* Sr4Rh9Ga5 [R-3m]: r²SCAN heat of formation -0.6 eV/atom
* Au3 Er3 Sb4 [I-43d]: r²SCAN occupation n_5p per Sb atom 3.7, Sb 5p-band center vs. VBM (occupied states) -2.78 eV
* Ga1 Hf2 Ni2 [P4/mbm]: r²SCAN cell volume per atom 16 Å³ per atom
* C19H15NO4 [P-1]: r2SCAN+rVV10 m_e* 4.10 m_0
* O6 Pm1 Pu1 Rb2 [Fm-3m]: r²SCAN m_e* (DOS) 18 m_0, effective density of states for electrons at T = 300 K 1.9e+21 cm^-3, energy distance to the next-lowest conduction band with the same spin orientation 0.00 eV, hole effective mass m_h* 4.6 m_0, m*_DOS,h 28 m_0, N_v at 300 K 3.6e+21 cm^-3
* C13H13NO6 [P-1]: r2SCAN+rVV10 V_zz(N) -2.56 ×10²¹ V/m², electric field gradient asymmetry η at the nitrogen nucleus 0.11, N NQCC (absolute value) 1.27 MHz, highest nuclear quadrupole resonance frequency of nitrogen 0.987 MHz
* Mo1 Zn1 Zr2 [P4/mmm]: r²SCAN 450 nm reflectance 51 %, 550 nm reflectance 48 %, 633 nm reflectance 48 %, 650 nm reflectance 49 %
* Ac2 Ba2 Mn4 O11 [Cmmm]: r2SCAN+U cell volume per atom 13 Å³ per atom
* Ag3 Cd2 O6 Pu1 [C2/m]: r²SCAN convex hull distance ΔE_hull 20 meV/atom, cohesive energy 3.94 eV/atom, mass per unit volume 7.76 g/cm3, E_form (SOC) -1.384 eV/atom
* Mn1 S6 Sc1 Y2 [P2_1/c]: r²SCAN splitting between the top valence band and the next same-spin band 0.00 eV
* Ga3 Ru4 Sn1 [P4/mmm], Sn-119 Moessbauer spectrometry: r²SCAN isomer shift at Sn nuclei (CaSnO3 or SnO2 standard) 1.16 mm/s, nuclear quadrupole splitting of Sn -0.02 mm/s, V_zz(Sn) 0.27 ×10²¹ V/m², electric field gradient asymmetry η at the tin nucleus 0.00
* La3 P1 Te2 [C2/m]: r2SCAN+rVV10 mean energy of the filled tellurium 5s states measured from the Fermi level -11.96 eV, occupation n_5p per Te atom 4.4, mean energy of the filled tellurium 5p states measured from the Fermi level -3.70 eV
* Al2 Se5 Sn2 [C2/m]: r2SCAN+rVV10 shifted to the HSE06 gap refractive index n (λ → ∞) 2.97, high-frequency relative permittivity 8.84, refractive index at 589 nm 3.61, long-wavelength Δn 0.625, Δn(589 nm) 1.179, photon energy hν at the 1 per micron onset of direct absorption 1.48 eV
* Fr2 H3 Rb1 [I4/mmm]: r2SCAN+rVV10 V_zz(Fr) 2.41 ×10²¹ V/m², electric field gradient asymmetry η at the francium nucleus 0.00, V_zz(Rb) -2.14 ×10²¹ V/m², electric field gradient asymmetry η at the rubidium nucleus 0.00, Rb NQCC (absolute value) 6.91 MHz, highest nuclear quadrupole resonance frequency of rubidium 3.46 MHz
* RbB6 (rubidium hexaboride) [Pm-3m]: r²SCAN absorptive part of the interband relative permittivity at 0.5 eV 8.4, absorptive part of the interband relative permittivity at 0.75 eV 18, absorptive part of the interband relative permittivity at 1 eV 6.0, absorptive part of the interband relative permittivity at 1.25 eV 2.6, absorptive part of the interband relative permittivity at 1.5 eV 0.92, absorptive part of the interband relative permittivity at 2 eV 0.10
* Y5O4(SeO3)2Cl3 [C2/m]: HSE06 calculated band-gap energy 5.4 eV